DFT results

With DFT (PBEsol), we obtain for N substituting for O (3-fold site) in ZrO2 (Pnma) (6.25% N) a net spin moment of the cell of 0.999 μB.